Calculated properties

| Crystal | Symmetry | Theory | Result | experiment |
|---|---|---|---|---|
| PtRhSe2 | R3m, rhombohedral | rev-vdW-DF2 | density 9.62 g/cm³; energy above competing phases 153 meV/atom; states at Fermi level 0.63 per eV per atom | - |
| BaTa2O6 | Fm-3m, cubic | r2SCAN meta-GGA | density 7.79 g/cm³; energy above competing phases 76 meV/atom; cohesive energy 7.10 eV/atom | BaTa2O6 (hexagonal, P6/mmm): density = 7.65 g/cm³ (experimental density) |
| TaMoO4 | Cmmm, orthorhombic | r2SCAN+U | density 7.87 g/cm³; energy above competing phases 30 meV/atom | - |
| corundum-type Ti2O3 | R-3c | DFT (PBEsol) | density 4.69 g/cm³; energy above competing phases 19 meV/atom; states at Fermi level 0.42 per eV per atom | density = 4.53 g/cm³ (298 K) |
| HfW2O8 | P2, monoclinic | r2SCAN meta-GGA | density 7.93 g/cm³; energy above competing phases 56 meV/atom; cohesive energy 6.76 eV/atom | - |
| HfTa3Ge4As4 | P4mm | r2SCAN meta-GGA | density 10.50 g/cm³; energy above competing phases 33 meV/atom; cohesive energy 5.25 eV/atom; states at Fermi level 0.23 per eV per atom | - |
| La2Cu2O5 | P-1 | r2SCAN+U | density 6.91 g/cm³; energy above competing phases 26 meV/atom | - |
| Li2BeBCN | P-6m2, hexagonal | r2SCAN meta-GGA | density 2.16 g/cm³; energy above competing phases 37 meV/atom; cohesive energy 4.94 eV/atom | - |
| ZrBr2 | P63/mmc, hexagonal | r2SCAN meta-GGA | density 5.31 g/cm³; energy above competing phases -36 meV/atom; cohesive energy 4.29 eV/atom | ZrBr2 (phase not stated): density = 5 g/cm³ |
| PtSnO4 | Pmn21, orthorhombic | r2SCAN meta-GGA | density 9.16 g/cm³; energy above competing phases 15 meV/atom; cohesive energy 4.62 eV/atom | - |
| Mg3N2 | Pbcn, orthorhombic | r2SCAN meta-GGA | density 2.88 g/cm³; energy above competing phases 82 meV/atom; cohesive energy 3.78 eV/atom | Mg3N2 (Ia-3): cohesive energy = 439.58 kcal/mol, or 3.8124 eV per atom (0 K); Mg3N2 (Mn2O3 type, Ia-3): density = 2.712 g/cm³ |
| Ni2GaAl | Fm-3m | r2SCAN meta-GGA | density 7.53 g/cm³; energy above competing phases 18 meV/atom; cohesive energy 4.46 eV/atom; states at Fermi level 0.41 per eV per atom | - |
| fct CoPt | - | r2SCAN meta-GGA | density 15.79 g/cm³; energy above competing phases 3 meV/atom; cohesive energy 5.31 eV/atom; states at Fermi level 0.70 per eV per atom | CoPt (phase not stated): density = 15.74 g/cm³ (annealed, partially ordered) |
| 2H-BaCoO3 | P63/mmc | r2SCAN+U | density 6.13 g/cm³; energy above competing phases -28 meV/atom | density = 6.1 g/cm³ (BaNiO3 type) |
| Ge2Nb2N5 | P63/mmc, hexagonal | r2SCAN meta-GGA | density 6.37 g/cm³; energy above competing phases 57 meV/atom; cohesive energy 5.61 eV/atom; states at Fermi level 0.23 per eV per atom | - |
| NOF3 | Pa-3, cubic | r2SCAN+rVV10 | density 2.34 g/cm³; energy above competing phases -134 meV/atom; cohesive energy 2.63 eV/atom | - |
| zinc-blende InP | F-43m, cubic | r2SCAN meta-GGA | density 4.70 g/cm³; energy above competing phases -281 meV/atom; cohesive energy 3.27 eV/atom | density = 4.79 g/cm³ (cubic), cohesive energy = 3.36 eV per atom (atomisation enthalpy) |
| Ti3NiN | Cmcm, orthorhombic | r2SCAN meta-GGA | density 5.67 g/cm³; cohesive energy 5.75 eV/atom; states at Fermi level 0.57 per eV per atom | - |
| Mg2Sb3(BF4)4F9 | P3, trigonal | r2SCAN+rVV10 | density 3.61 g/cm³; energy above competing phases 35 meV/atom; cohesive energy 4.74 eV/atom | - |
| Zn3InPS3 | R3m, rhombohedral | r2SCAN+rVV10 | density 4.34 g/cm³; energy above competing phases 59 meV/atom; cohesive energy 3.32 eV/atom | - |
| VMoO5F | Pc, monoclinic | r2SCAN meta-GGA | density 3.99 g/cm³; energy above competing phases 29 meV/atom; cohesive energy 5.50 eV/atom | - |
| NdAg3As | Cmme | BEEF-vdW | density 7.94 g/cm³; states at Fermi level 0.32 per eV per atom | - |
| wurtzite BeTe | P63mc, hexagonal | r2SCAN meta-GGA | density 4.99 g/cm³; energy above competing phases 6 meV/atom; cohesive energy 3.49 eV/atom | BeTe (F-43m): density = 5.09 g/cm³, cohesive energy = 3.43 eV per atom (heats of formation) |
| CuTeSeI | P21/c, monoclinic | r2SCAN+rVV10 | density 5.58 g/cm³; energy above competing phases 14 meV/atom; cohesive energy 2.85 eV/atom | - |